Simulation summary

At the r2SCAN ΔSCF level, the germanium–vacancy complex (Ge_Si–V_O) in α-quartz silica in P3221 (charge +2, atom: O with 1 Si at 1.68 Å and 1 Ge at 1.69 Å, 1.7 Å from the defect) (remark: such values missed their lab check; an unsure alignment) shows a core-level O 1s binding-energy shift (relative to the perfect crystal) of 2.40 eV and an initial-state part of the O 1s shift (relative to the perfect crystal) of 3.06 eV.

At the r2SCAN ΔSCF level, an O atom (neighbours Zn at 1.94 Å (which has 5 O), Zn at 1.99 Å (4 O), Zn at 2.00 Å (4 O), Zn at 2.01 Å (4 O)) in amorphous In-Zn oxide (In:Zn = 1:3) (defect-free, quenched sample 3) (remark: not checked against measurements; a learned potential made the glass) shows a core-level O 1s binding-energy shift (relative to its element's mean in the defect-free film) of 0.39 eV.

According to LAK ΔSCF on r2SCAN geometries, a hydroxyl's O at interstitial H (charge -1; with two electrons trapped on metals) in amorphous In-Ga-Zn-O (In:Ga:Zn = 2:2:1) (remark: a learned potential made the glass; without the cell's charged background, about 0.2 eV higher per unit of positive charge; some sites may ionize in a larger cell; some sites aren't minima in HSE06; some sites include a lasting rearrangement of the glass; most sites are probably less stable than at charge +1) has a core-level O 1s binding-energy shift (relative to its element's mean in the defect-free film, mean over 32 sites) of 1.09 eV, a core-level O 1s binding-energy shift (relative to its element's mean in the defect-free film, lowest of 32 sites) of 0.13 eV, a core-level O 1s binding-energy shift (relative to its element's mean in the defect-free film, highest of 32 sites) of 2.29 eV, a core-level O 1s binding-energy shift (relative to its element's mean in the defect-free film, mean over the 4 sites where it's bonded to 2 In) of 0.56 eV, a core-level O 1s binding-energy shift (relative to its element's mean in the defect-free film, mean over the 4 sites where it's bonded to 2 In and 1 Ga) of 1.42 eV and a core-level O 1s binding-energy shift (relative to its element's mean in the defect-free film, mean over the 5 sites where it's bonded to 2 In and 1 Zn) of 1.09 eV.

According to r2SCAN ΔSCF, an O atom (of a hydroxyl; neighbours Zn at 2.25 Å (which has 5 O), In at 2.33 Å (6 O), In at 2.48 Å (5 O); H at 0.969 Å; 0.97 Å from the defect) at interstitial H (charge +1; as a hydroxyl; nearest metals Zn at 2.6 Å, In at 2.8 Å, Zn at 2.8 Å, In at 2.9 Å and Ga at 3.0 Å) in amorphous In-Ga-Zn oxide (In:Ga:Zn = 5:1:3) (remark: a learned potential made the glass; includes a lasting rearrangement of the glass; without the cell's charged background, about 0.2 eV higher per unit of positive charge) has a core-level O 1s binding-energy shift (relative to its element's mean in the defect-free film) of 1.17 eV.

At the r2SCAN ΔSCF on HSE06 geometries level, an O atom (bonded to 2 Si at 1.61 to 1.62 Å with an angle of 157°; 4.7 Å into the amorphous SiO2 from the interface) in a stack of SiO2 on (001)-oriented Si0.75Ge0.25 strained to match the silicon lattice (remark: atoms' shifts narrowly missed their lab check; one small model of the interface; the alloy is an ordered stand-in) shows a core-level O 1s binding-energy shift (relative to the mean line inside the amorphous SiO2) of 0.15 eV.

According to r2SCAN ΔSCF on r2SCAN+rVV10 geometries, an O atom (in CH3O3S; bonded to S; accepting an H bond from O) of the adsorbed product of the step OH* + MeSO3H → O3SMe* + H2O on hydroxyl-terminated hexagonal La2O3(0001) with a surface OH density of 10.0 nm⁻² (coverage 0.83 per nm²) (remark: its lab check passed, but had no case like this; one of several forms of this termination; the surface is metastable, as it has a lower form; the substrate's O line converged slowly; the product may have lower forms; a little less sure, as it converged slowly) has a core-level O 1s binding-energy shift (relative to the substrate's own line) of 4.02 eV and a final-state (screening) part of the O 1s shift (relative to the substrate's own line) of 1.73 eV.

At the HSE06 ΔSCF on r2SCAN+rVV10 geometries level, an O atom (in OH; bonded to H, and to Si of the surface; one of 2 alike) of reacted H2O2 (split into 2 × OH (on Si)) on pristine p(2×2)-reconstructed Si(100) with buckled dimers (coverage 0.85 per nm²) (remark: not checked against measurements; other products may be lower) shows a core-level O 1s binding-energy shift (relative to O bonded to H and O in gaseous H2O2) of -3.91 eV.

According to r2SCAN ΔSCF on HSE06 geometries, an O atom (bonded to 2 Si at 1.62 to 1.63 Å with an angle of 131°; 3.3 Å from the defect's centre; 3.0 Å into the amorphous SiO2 from the interface) at a Si dangling bond (backed by three Si, a model of the Pb1 centre) with added SH (charge 0; 0.4 Å into the amorphous SiO2 from the interface) in a stack of SiO2 on (001)-oriented Si (remark: atoms' shifts narrowly missed their lab check; one small model of the interface) has a core-level O 1s binding-energy shift (relative to the mean line inside the amorphous SiO2 without the defect) of -0.21 eV.

At the r2SCAN ΔSCF level, an O atom (neighbours Zn at 1.98 Å (which has 4 O), Ga at 2.04 Å (5 O), In at 2.20 Å (5 O), Zn at 2.20 Å (5 O); 2.57 Å from the defect) at interstitial H (charge -1; as H on metal; nearest metals Zn at 1.8 Å, In at 1.8 Å, Ga at 2.6 Å, Zn at 2.9 Å and Zn at 3.0 Å) in amorphous In-Ga-Zn oxide (In:Ga:Zn = 1:3:2) (remark: not checked against measurements; a learned potential made the glass; usually not the lowest form at this charge; without the cell's charged background, about 0.2 eV higher per unit of positive charge) shows a core-level O 1s binding-energy shift (relative to its element's mean in the defect-free film) of -1.07 eV.

At the LAK ΔSCF on r2SCAN geometries level, an O atom (neighbours Zn at 1.89 Å (which has 4 O), Zn at 1.91 Å (5 O), In at 2.10 Å (6 O); 3.59 Å from the defect) at an O vacancy holding one H (charge -1; as H on metal; the missing O was bonded to 3 In and 1 Zn; nearest metals In at 1.7 Å, In at 2.1 Å, In at 2.5 Å, In at 2.7 Å and Zn at 3.7 Å) in amorphous In-Ga-Zn-O (In:Ga:Zn = 3:1:2) (remark: not checked against measurements; a learned potential made the glass; it may ionize in a larger cell; metals trap two of the electrons, and in HSE06 such forms are almost never as stable as charge +1; without the cell's charged background, about 0.2 eV higher per unit of positive charge) shows a core-level O 1s binding-energy shift (relative to its element's mean in the defect-free film) of -0.84 eV.

According to HSE06 ΔSCF on r2SCAN geometries, an O atom (neighbours Ga at 1.82 Å (which has 4 O), Ga at 1.87 Å (3 O), In at 2.08 Å (5 O); 2.58 Å from the defect) at an O vacancy holding one H (charge -1; as H on metal; the missing O was bonded to 1 In and 2 Ga; nearest metals Ga at 1.6 Å, In at 1.6 Å, Ga at 2.2 Å, In at 3.1 Å and Ga at 3.6 Å) in amorphous InGaZnO4 quenched at 3 K/ps (remark: not checked against measurements; a learned potential made the glass; metals trap two of the electrons, and in HSE06 such forms are almost never as stable as charge +1; without the cell's charged background, about 0.2 eV higher per unit of positive charge) has a core-level O 1s binding-energy shift (relative to its element's mean in the defect-free film) of 0.04 eV.

According to PBEsol ΔSCF on r2SCAN+rVV10 geometries, an O atom (in ClMoO2; bonded to Mo, and to Ru of the surface; one of 2 alike) of the adsorbed product of the step MoO2Cl2 → MoO2Cl* + Cl* on adsorbate-free Ru(0001) (coverage 0.99 per nm²) (remark: not checked against measurements; the product may have lower forms) has a core-level O 1s binding-energy shift (relative to O bonded to Mo in gaseous MoO2Cl2, after adding the adsorbate-free surface's work function) of -3.09 eV.

At the r2SCAN ΔSCF level, an O atom (of a hydroxyl; neighbours In at 2.22 Å (which has 5 O), In at 2.30 Å (6 O), In at 2.45 Å (6 O); H at 0.986 Å; 0.99 Å from the defect) at interstitial H (charge +1; as a hydroxyl; nearest metals In at 2.6 Å, Ga at 2.6 Å, In at 2.6 Å, Ga at 2.6 Å and In at 2.9 Å) in amorphous In-Ga-Zn-O (In:Ga:Zn = 2:1:1) (remark: a learned potential made the glass; includes a lasting rearrangement of the glass; without the cell's charged background, about 0.2 eV higher per unit of positive charge) shows a core-level O 1s binding-energy shift (relative to its element's mean in the defect-free film) of 1.24 eV.

At the r2SCAN ΔSCF level, the silicon–oxygen complex (Si_Hf–O_i) in HZO (HfZrO4) in Pc (polar orthorhombic phase, Hf and Zr in alternate (001) planes, charge 0, atom: O with 1 O at 1.44 Å, 1 Si at 1.74 Å and 1 Zr at 2.80 Å, part of the defect) (remark: such values missed their lab check) shows a core-level O 1s binding-energy shift (relative to the mean over O's sites in the perfect crystal) of 1.84 eV, an initial-state part of the O 1s shift (relative to the mean over O's sites in the perfect crystal) of 1.37 eV and a final-state (screening) part of the O 1s shift (relative to the mean over O's sites in the perfect crystal) of 0.47 eV.

According to PBEsol ΔSCF on r2SCAN geometries, an O atom (bonded to 2 Al at 1.83 to 1.91 Å and 1 Y at 2.26 Å; bonded to the added Y; 4.2 Å into the amorphous Al2O3 from the electrode's outer plane) at Y on Al's site (3.6 Å into the amorphous Al2O3 from the electrode's outer plane) in a stack of amorphous Al2O3 layer between (001)-oriented TiN electrodes with an additional 5.2 oxygen atoms per square nanometre (remark: atoms' shifts narrowly missed their lab check; one small model of the interface; the stack has a lower, rebuilt form; includes a wider rearrangement of the stack; atoms move off their sites; the shift's zero is unsure by a few tenths of an eV) has a core-level O 1s binding-energy shift (relative to the mean line 3 to 5.5 Å from the metal in the amorphous Al2O3 without the defect) of -0.75 eV, an initial-state part of the O 1s shift (relative to the mean line 3 to 5.5 Å from the metal in the amorphous Al2O3 without the defect) of -0.26 eV and a final-state (screening) part of the O 1s shift (relative to the mean line 3 to 5.5 Å from the metal in the amorphous Al2O3 without the defect) of -0.49 eV.

At the r2SCAN ΔSCF level, an O atom (of a hydroxyl; neighbours In at 2.17 Å (which has 5 O), In at 2.24 Å (6 O), In at 2.33 Å (6 O); H at 0.977 Å; 0.98 Å from the defect) at interstitial H (charge +1; as a hydroxyl; nearest metals In at 2.5 Å, In at 2.6 Å, In at 2.8 Å, Ga at 3.1 Å and In at 3.1 Å) in amorphous In-Ga-Zn-O (In:Ga:Zn = 4:1:1) (remark: a learned potential made the glass; without the cell's charged background, about 0.2 eV higher per unit of positive charge) shows a core-level O 1s binding-energy shift (relative to its element's mean in the defect-free film) of 1.99 eV.

According to HSE06 ΔSCF on r2SCAN+rVV10 geometries, an O atom (bonded to C, and to Zr of the surface) of intact adsorbed HCOOH on clean monoclinic ZrO2(-111) surface (coverage 0.75 per nm²) (remark: not checked against measurements; at best metastable, as a reacted form is lower) has a core-level O 1s binding-energy shift (relative to O bonded to C in gaseous HCOOH) of -2.45 eV.

According to PBEsol ΔSCF on r2SCAN geometries, interstitial H in cubic Y2O3 in Ia-3 (charge -1, atom: O with 4 Y at 2.21 to 2.29 Å, 2.5 Å from the defect) (remark: such values missed their lab check) has a core-level O 1s binding-energy shift (relative to the perfect crystal) of -0.35 eV.

According to HSE06 ΔSCF, an O atom (bonded to 1 H at 0.96 Å, 1 Ga at 1.95 Å and 1 Zn at 2.06 Å; bonded to the added H; 1.6 Å into the amorphous InGa3Zn2O8 from the interface) at an O vacancy with added 2 H (charge +2; 0.9 Å into the amorphous InGa3Zn2O8 from the interface) in a stack of amorphous Al2O3/amorphous InGa3Zn2O8 heterostructure (remark: atoms' shifts narrowly missed their lab check; one small model of the interface; includes a wider rearrangement of the stack) has a core-level O 1s binding-energy shift (relative to the mean line inside the amorphous InGa3Zn2O8 without the defect) of 1.56 eV.

At the HSE06 ΔSCF on r2SCAN geometries level, an O atom (of a hydroxyl; neighbours Zn at 2.02 Å (which has 4 O), Zn at 2.09 Å (4 O), In at 2.27 Å (5 O); H at 0.982 Å; 0.98 Å from the defect) at an O vacancy holding two H (charge +2; as one H on metal and a hydroxyl; the missing O was bonded to 1 In and 3 Zn; nearest metals Zn at 1.9 Å, Zn at 2.0 Å, Zn at 2.4 Å, In at 2.6 Å and Ga at 3.1 Å) in amorphous In-Ga-Zn-O (In:Ga:Zn = 1:1:4) (remark: a learned potential made the glass; without the cell's charged background, about 0.2 eV higher per unit of positive charge) shows a core-level O 1s binding-energy shift (relative to its element's mean in the defect-free film) of 1.51 eV.

At the LAK ΔSCF on r2SCAN geometries level, an O atom (neighbours Ga at 2.00 Å (which has 3 O), Ga at 2.04 Å (5 O), Ga at 2.05 Å (4 O), In at 2.21 Å (5 O); 2.58 Å from the defect) at an O vacancy holding one H (charge +1; as H on metal; the missing O was bonded to 3 Ga; nearest metals Ga at 2.0 Å, Ga at 2.2 Å, Ga at 2.7 Å, Ga at 3.0 Å and Ga at 3.3 Å) in amorphous In-Ga oxide (In:Ga = 1:5) (remark: not checked against measurements; a learned potential made the glass; includes a lasting rearrangement of the glass; without the cell's charged background, about 0.2 eV higher per unit of positive charge) shows a core-level O 1s binding-energy shift (relative to its element's mean in the defect-free film) of 0.53 eV.

According to r2SCAN ΔSCF, an O atom (of a hydroxyl; neighbours Ga at 1.88 Å (which has 5 O), In at 2.21 Å (6 O); H at 0.971 Å; 0.97 Å from the defect) at interstitial H (charge +1; as a hydroxyl; nearest metals Ga at 2.4 Å, In at 2.4 Å, Zn at 2.5 Å, Ga at 2.6 Å and Ga at 2.9 Å) in amorphous In-Ga-Zn-O (In:Ga:Zn = 2:3:1) (remark: a learned potential made the glass; without the cell's charged background, about 0.2 eV higher per unit of positive charge) has a core-level O 1s binding-energy shift (relative to its element's mean in the defect-free film) of 1.76 eV.

According to PBEsol ΔSCF on HSE06 geometries, an O atom (bonded to 1 Al at 1.84 Å and 2 Hf at 2.08 to 2.12 Å; 2.8 Å from the defect's centre; 1.7 Å into the amorphous HfO2 from the interface) at an O vacancy (charge +1; spin moment 1 μB; 3.1 Å into the amorphous HfO2 from the interface) in a stack of amorphous HfO2/amorphous Al2O3 heterostructure (remark: atoms' shifts narrowly missed their lab check; one small model of the interface; the mean of any spin-split line) has a core-level O 1s binding-energy shift (relative to the mean line inside the amorphous HfO2 without the defect) of 0.68 eV.

At the r2SCAN ΔSCF on HSE06 geometries level, an O atom (bonded to 2 Si at 1.62 to 1.64 Å with an angle of 140°; 3.3 Å from the defect's centre; 0.6 Å into the amorphous SiO2 from the Si/SiO2 interface at the channel's lower face) at a Si dangling bond (backed by three Si, a centre of the Pb family) (charge +1; 1.2 Å into the Si from the Si/SiO2 interface at the channel's lower face) in a stack of HfO2-on-SiO2 dielectric stack on the (110) surface of silicon (remark: atoms' shifts narrowly missed their lab check; one small model of the interface; a final state kept from drawing electrons into an empty level) shows a core-level O 1s binding-energy shift (relative to the mean line inside the amorphous SiO2 on the channel's upper face without the defect) of -0.43 eV.

According to r2SCAN ΔSCF on HSE06 geometries, an O atom (bonded to 3 Al at 1.79 to 1.95 Å; 4.5 Å into the amorphous Al2O3 from the SiO2/Al2O3 interface nearest the channel's lower face) in a stack of Al2O3/SiO2 on Si(001) (remark: atoms' shifts narrowly missed their lab check; one small model of the interface; includes this model's interface dipole) has a core-level O 1s binding-energy shift (relative to the mean line inside the amorphous SiO2 on the channel's upper face) of -0.46 eV.

At the HSE06 ΔSCF level, an O atom (bonded to 2 Hf at 2.02 to 2.27 Å and 1 In at 2.17 Å; 1.6 Å into the amorphous HfO2 from the interface) in a stack of In-terminated InP(001) capped with HfO2 (remark: atoms' shifts narrowly missed their lab check; one small model of the interface) shows a core-level O 1s binding-energy shift (relative to the mean line inside the amorphous HfO2) of -0.19 eV.

At the r2SCAN ΔSCF level, the vacancy–hydrogen complex (V_Ga–H_i) in β-gallium oxide in C2/m (charge -2, on the Ga site with 4 O at 1.84 to 1.87 Å, the Ga site with 4 O at 1.84 to 1.87 Å and the Ga site with 4 O at 1.84 to 1.87 Å, atom: O with 3 Ga at 1.89 to 1.94 Å, 2.0 Å from the defect) (remark: such values missed their lab check) shows a core-level O 1s binding-energy shift (relative to the same site in the perfect crystal) of -1.83 eV, a core-level O 1s binding-energy shift (relative to the mean over O's sites in the perfect crystal) of -1.73 eV, an initial-state part of the O 1s shift (relative to the same site in the perfect crystal) of -1.90 eV and a final-state (screening) part of the O 1s shift (relative to the same site in the perfect crystal) of 0.07 eV.

At the LAK ΔSCF on r2SCAN geometries level, an O atom (bonded to 1 Si at 1.64 Å and 2 Al at 1.82 to 1.95 Å; bonded to the added Si; 3.9 Å into the amorphous Al2O3 from the electrode's outer plane) at Si on Al's site (2.9 Å into the amorphous Al2O3 from the electrode's outer plane) in a stack of amorphous Al2O3 between Mo(110) electrodes with 6.2 more O per nm² (remark: atoms' shifts narrowly missed their lab check; one small model of the interface; the stack has a lower, rebuilt form; includes a wider rearrangement of the stack) shows a core-level O 1s binding-energy shift (relative to the same atom without the defect) of 1.92 eV.

According to HSE06 ΔSCF on r2SCAN geometries, an O atom (neighbours In at 2.09 Å (which has 5 O), In at 2.10 Å (6 O), Zn at 2.15 Å (5 O), Zn at 2.15 Å (4 O); 2.5 Å from the defect) at interstitial H (charge -1; as H on metal; nearest metals Zn at 1.7 Å, Zn at 1.7 Å, Zn at 1.8 Å, Zn at 2.8 Å and In at 3.2 Å) in non-crystalline In-Zn oxide of metal composition In:Zn = 1:2 (remark: not checked against measurements; a learned potential made the glass; it may ionize in a larger cell; usually not the lowest form at this charge; without the cell's charged background, about 0.2 eV higher per unit of positive charge) has a core-level O 1s binding-energy shift (relative to its element's mean in the defect-free film) of -0.53 eV.

At the HSE06 ΔSCF level, an O atom (bonded to 3 Zn at 1.90 to 2.03 Å and 1 Hf at 2.42 Å; 2.6 Å from the defect's centre; 1.2 Å into the amorphous InGaZn4O7 from the interface) at an O vacancy with added NH (charge 0; 1.2 Å into the amorphous InGaZn4O7 from the interface) in a stack of amorphous HfO2 on amorphous InGaZn4O7 (remark: atoms' shifts narrowly missed their lab check; one small model of the interface) shows a core-level O 1s binding-energy shift (relative to the mean line inside the amorphous InGaZn4O7 without the defect) of -0.11 eV.

According to HSE06 ΔSCF, an O atom (bonded to 1 Ga at 1.97 Å and 2 In at 2.12 to 2.17 Å; 2.0 Å into the amorphous InGaZnO4 from the interface) in a stack of amorphous HfO2/amorphous InGaZnO4 heterostructure (remark: atoms' shifts narrowly missed their lab check; one small model of the interface) has a core-level O 1s binding-energy shift (relative to the mean line inside the amorphous InGaZnO4) of -0.08 eV.

At the r2SCAN ΔSCF on r2SCAN+rVV10 geometries level, an O atom (in CH3O3S, which has no bond to the surface; bonded to S; accepting an H bond from N; one of 3 alike) of reacted MeSO3H (split into CH3O3S (with no bond to the surface) and H (on N)) on NH2- and NH-covered beta-phase Si3N4(0001) (6.0 and 6.0 per nm², respectively) (coverage 0.67 per nm²) (remark: not checked against measurements; other products may be lower) shows a core-level O 1s binding-energy shift (relative to O bonded to S in gaseous MeSO3H) of -3.09 eV, an initial-state part of the O 1s shift (relative to O bonded to S in gaseous MeSO3H) of -1.74 eV and a final-state (screening) part of the O 1s shift (relative to O bonded to S in gaseous MeSO3H) of -1.35 eV.